Simulation summary

Formula, System, Method, Remark, Bader partial charge on the scandium atom [e], Total Bader charge of the ligands [e], Sc atom outward displacement [Å], Shortest surface bond of the Sc atom [Å], "CN of Sc to the surface (remaining bonds, excluding ligands)"
hexacoordinate site on the (100) face of ScF₃, "top Sc atom (originally bonded to 6 F) carrying 2 acac (the surface has 2 F fewer), lateral cell area of 1.62 nm²", r2SCAN+rVV10, a state may be metastable; crowded by its periodic images, 2.25, -1.29, -0.16, 2.00, 4